Computed values

hydroxylated monoclinic HfO2(-111), with 2.3 terminal OH and 2.3 bridging OH per nm², C atom (bonded to 3 H and O; one of 3 alike) of intact adsorbed Si(nPr)(OMe)3, coverage 0.76 per nm² by r2SCAN ΔSCF on r2SCAN+rVV10 geometries (remark: not checked against measurements) => core-level C 1s binding-energy shift (relative to C bonded to 3 H and O in gaseous Si(nPr)(OMe)3, a mean over 3 such atoms) -0.88 eV, initial-state part of the C 1s shift (relative to C bonded to 3 H and O in gaseous Si(nPr)(OMe)3, a mean over 3 such atoms) 0.36 eV, final-state (screening) part of the C 1s shift (relative to C bonded to 3 H and O in gaseous Si(nPr)(OMe)3, a mean over 3 such atoms) -1.24 eV
clean (100) surface of germanium with p(2×2) ordering of buckled dimers, C atom (bonded to 3 H and C; one of 2 alike) of intact adsorbed Ru(EtCp)2, 0.78 nm⁻² coverage by HSE06 ΔSCF on r2SCAN+rVV10 geometries (remark: not checked against measurements; partly dissociated, with a bond stretched by over 18%) => core-level C 1s binding-energy shift (relative to C bonded to 3 H and C in gaseous Ru(EtCp)2) -0.34 eV
α-cristobalite SiO2 (101) with silanol number αOH = 4.9 nm⁻² (single silanols), C atom (in a molecule with no bond to the surface; bonded to 3 H and O; one of 3 alike) of intact adsorbed B(OMe)3, 0.61 nm⁻² coverage by HSE06 ΔSCF on r2SCAN+rVV10 geometries (remark: not checked against measurements) => core-level C 1s binding-energy shift (relative to C bonded to 3 H and O in gaseous B(OMe)3) 0.20 eV
a-Al2O3 functionalized with OH at 7.2 groups/nm², C atom (in a molecule with no bond to the surface; bonded to 3 C and Pt) of intact adsorbed Pt(MeCp)Me3, 0.90 nm⁻² coverage by r2SCAN ΔSCF on r2SCAN+rVV10 geometries (remark: not checked against measurements; one small patch, and a learned potential made the glass; the surface is metastable, as it has a lower form) => core-level C 1s binding-energy shift (relative to C bonded to 3 C and Pt in gaseous Pt(MeCp)Me3) -0.74 eV, initial-state part of the C 1s shift (relative to C bonded to 3 C and Pt in gaseous Pt(MeCp)Me3) -0.04 eV, final-state (screening) part of the C 1s shift (relative to C bonded to 3 C and Pt in gaseous Pt(MeCp)Me3) -0.70 eV
bare β-Si3N4(0001), C atom (bonded to 3 H and N; C-N 1.50 Å) of intact adsorbed Ta(NMe2)5, coverage 0.67 per nm² by PBEsol ΔSCF on r2SCAN+rVV10 geometries (remark: not checked against measurements; the surface is metastable, as it has a lower form; at best metastable, as a reacted form is lower) => ΔBE(C 1s) referenced to C with 3 H neighbors and one N neighbor in gaseous Ta(NMe2)5 -0.26 eV
(2×2)-O/Ru(0001) (0.25 ML, hcp hollow), C atom (bonded to 3 H and Si; one of 3 alike) of intact adsorbed trimethyl(pyrrolidino)silane, 0.99 nm⁻² coverage by RPBE ΔSCF on r2SCAN+rVV10 geometries (remark: not checked against measurements; the hole is probably overscreened in this small cell; a charge-transfer final state, so the main line may lie higher) => core-level C 1s binding-energy shift (relative to C bonded to 3 H and Si in gaseous SiMe3(NC4H8), after adding the adsorbate-free surface's work function) 0.20 eV
bare wurtzite ZnO(10-10), C atom (in C2H5Zn; bonded to 2 H, C and Zn) of the adsorbed product of the step ZnEt2 → ZnEt* + Et*, coverage 0.75 per nm² by HSE06 ΔSCF on r2SCAN+rVV10 geometries (remark: not checked against measurements; the product may have lower forms) => C 1s BE shift from C bonded to 2 H, C and Zn in gaseous ZnEt2 -0.22 eV
adsorbate-free Mo(110), C atom (bonded to 3 H and Hf, and to 3 Mo of the surface) of intact adsorbed Hf(MeCp)2Me(OMe), 0.65 nm⁻² coverage by r2SCAN ΔSCF on r2SCAN+rVV10 geometries (remark: not checked against measurements; partly dissociated, with a bond stretched by over 18%; at best metastable, as a reacted form is lower) => core-level C 1s binding-energy shift (relative to C bonded to 3 H and Hf in gaseous Hf(MeCp)2Me(OMe), after adding the adsorbate-free surface's work function) 1.37 eV, initial-state part of the C 1s shift (relative to C bonded to 3 H and Hf in gaseous Hf(MeCp)2Me(OMe), after adding the adsorbate-free surface's work function) 4.17 eV, final-state (screening) part of the C 1s shift (relative to C bonded to 3 H and Hf in gaseous Hf(MeCp)2Me(OMe), after adding the adsorbate-free surface's work function) -2.80 eV